According to r2SCAN+rVV10, the etch step *HfCl2 + HCl(g) → *HfCl2-Cl + H (on 1 O), where Cl is shared with Hf (HCl splitting its H-Cl bond; once the site has reacted with 2 HCl) on bare monoclinic HfO2(001) (1.06 nm² cell) (remark: the surface is metastable, as it has a lower form) has a product-state length of the new Hf-Cl bond of 2.50 angstrom.